DFT results

When Pb2HfSnO6 (P4/mmm) is calculated with DFT-PBEsol, the mean electron mass is 0.28 electron masses.
When Ag4 Ge2 Hg1 Te7 (#9) is calculated with DFT-r2SCAN (remark: doubtful: the gap is so narrow that the bands may be inverted), the mean electron mass is 0.03 electron masses.
When As2 B1 In3 P2 (#35) is calculated with DFT (LDA) (remark: doubtful: the gap is so narrow that the bands may be inverted), the mean electron mass is 0.25 electron masses.
When C26H26S2 (#2) (at 4 GPa) is calculated with rVV10, the mean electron mass is 2.09 electron masses.
When Cs1 I3 Li2 (#115) is calculated with DFT-r2SCAN, the mean electron mass is 0.35 electron masses.
We ran BEEF-vdW on Mg2 S3 Sc2 Te2 (#164) and found that its mean electron mass is 4.31 electron masses.
We ran DFT-r2SCAN on ordered Cs0.5Rb0.5Ag3Te2 (#12) (-1.6% uniaxial strain along [001]) and found that its mean electron mass is 0.67 electron masses.
When MgLa2SiO6 (R-3) is calculated with DFT-PBEsol, the mean electron mass is 0.95 electron masses.
When C22H15Br2O6P (#1) is calculated with rVV10 (remark: doubtful), the mean electron mass is 4.28 electron masses.
When Br2 Cl4 S1 Tl2 (#139) (on the lattice of Cs2SCl4Br2) is calculated with DFT-HSE06, the mean electron mass is 0.69 electron masses.
We ran rVV10 on C1 I1 N1 (#160) (at 2 GPa) and found that its mean electron mass is 0.87 electron masses.
We ran LAK on Ba1 O6 Sb1 Sc1 Sr1 (#146) (on the lattice of BaSrScBiO6) and found that its mean electron mass is 0.60 electron masses.